## Tm2MgTiO6 (111) (P2_1/c)
DFT-r2SCAN results
remark: 4f levels left out
ionization energy: 6.70 eV

## Cu2BeSiTe4 (I-42m), face: (1 0 2)
a search for surface states (r2SCAN) results
remark: a narrow gap among heavy atoms, without spin-orbit coupling
computed part of the gap that surface states fill: 0.31 eV

## HfZr5C6 (C2/m), temperature: 1600
PET-MAD, by classical dynamics at 300 K results
linear thermal expansion at 300 K in dynamics under a universal potential: 7.1 10⁻⁶/K

## Y3Pd2In3 (Cmcm)
DFT-r2SCAN results
shear modulus: 23 GPa
Young's modulus: 62 GPa

## RbBiCdTe3 (010) (Cmcm)
r2SCAN+rVV10 results
ionization energy: 3.42 eV

## La5O2NS4 (C2/m)
mBJ results
computed excess of the least direct gap over the band gap in mBJ: 0.22 eV

## AgBiF4 (I41/amd)
r2SCAN+rVV10 results
density: 7.30 g/cm³
energy above competing phases: 31 meV/atom
cohesive energy: 3.69 eV/atom

## Ir8As23N (Pm)
DFT-HSE06 results
computed band gap: 0.28 eV

## Ca3LaPd4 (P4/mmm)
DFT-r2SCAN results
shear modulus: 24 GPa
Young's modulus: 63 GPa

## bixbyite Y2O3
r2SCAN+rVV10 results
magnetic moment: 0.00 μB per atom

## chalcopyrite AgGaSe2 (I-42d)
DFT-r2SCAN results
electronic permittivity by r2SCAN: 7.76
lab value: electronic permittivity 6.8 (chalcopyrite)

## Hf6PtAl2 (P-62m)
DFT-r2SCAN results
shear modulus: 71 GPa
Young's modulus: 181 GPa